{"formula": "RuB", "sg": "P63/mmc", "case": "(10-10) surface, 7.4 Å film", "xc": "SevenNet-l3i5 (machine-learned potential)", "surface energy [J/m²]": 2.02}
{"formula": "ordered Zr0.5Ti0.5As", "sg": "P6_3mc", "case": "(11-20) face, 5.5 Å slab", "xc": "DFT (r2SCAN)", "surface energy [J/m²]": 1.49}
{"formula": "HfCo2P2", "sg": "P-3m1", "case": "(11-20) face, 12.7 Å slab", "xc": "r2SCAN+rVV10", "surface energy [J/m²]": 2.35}
{"formula": "Pb4SnSSe4", "sg": "C2/m", "case": "(010) face, 8.5 Å slab", "xc": "DFT (PBEsol)", "surface energy [J/m²]": 0.35}
{"formula": "Sr2PtZn", "sg": "P21/m", "case": "(010) surface, 8.8 Å film", "xc": "vdW-DF2", "remark": "doubtful: it includes the strain energy of another functional's geometry", "surface energy [J/m²]": 0.48}
{"formula": "AuAl8", "sg": "I4/mmm", "case": "(001) face, 8.0 Å slab", "xc": "EAM (force field)", "surface energy [J/m²]": 0.93}
{"formula": "Ti2FeAl3", "sg": "P6_3/mmc", "case": "(10-10) face, 8.7 Å slab", "xc": "EAM (force field)", "surface energy [J/m²]": 1.12}
{"formula": "Ti3Nb2Ru5", "sg": "P4/mmm", "case": "(110) face, 4.3 Å slab", "xc": "hybrid DFT (HSE06)", "remark": "doubtful: it includes the strain energy of another functional's geometry", "surface energy [J/m²]": 2.49}
{"formula": "Ca2SF2", "sg": "P-3m1", "case": "(10-11) face, 9.0 Å slab", "xc": "SG4", "remark": "doubtful: it includes the strain energy of another functional's geometry", "surface energy [J/m²]": 1.18}
{"formula": "InGaAsSb", "sg": "P222_1", "case": "(110) face, 13.0 Å slab", "xc": "DFT (PBEsol)", "surface energy [J/m²]": 0.48}
{"formula": "SrCoAsO6", "sg": "P312", "case": "(11-20) surface, 7.3 Å film", "xc": "GAM", "remark": "doubtful: it includes the strain energy of another functional's geometry", "surface energy [J/m²]": 0.58}
{"formula": "Sc3IrRh2Sn3", "sg": "P-62m", "case": "(10-10) face, 19.2 Å slab", "xc": "PET-OMAD-S (machine-learned potential)", "surface energy [J/m²]": 1.48}
{"formula": "ordered In0.75Al0.25Sb", "sg": "P3m1", "case": "(11-20) face, 4.5 Å slab", "xc": "hybrid DFT (HSE06)", "surface energy [J/m²]": 0.34}
{"formula": "TiNbMnRu", "sg": "P4mm", "case": "(110) face, 15.0 Å slab", "xc": "DFT (PBEsol)", "surface energy [J/m²]": 2.85}
{"formula": "Ca3IrSn3", "sg": "C2/m", "case": "(110) face, 8.4 Å slab", "xc": "DFT (r2SCAN)", "surface energy [J/m²]": 0.89}
{"formula": "Hf5MnRh4", "sg": "P4/mmm", "case": "(110) face, 4.5 Å slab", "xc": "hybrid DFT (HSE06)", "remark": "doubtful: it includes the strain energy of another functional's geometry", "surface energy [J/m²]": 1.48}